{"formula": "hydroxylated monoclinic ZrO2(-111), with 4.5 bridging OH per nm²", "case": "surface Zr atom (bonded to 6 O, and to Cl of the adsorbate; 1.6 Å below the adsorbate-free surface's top heavy atom) beside intact adsorbed SiMe3Cl, coverage 0.75 per nm²", "xc": "r2SCAN ΔSCF on r2SCAN+rVV10 geometries", "remark": "its lab check passed, but had no case like this; its calibration, in a metal, may not carry over; at best metastable, as a reacted form is lower; less sure for a transition metal in a compound", "Zr 3d5/2 XPS binding energy referred to the vacuum level of the surface before adsorption and calibrated to a single measured peak [eV]": 185.91}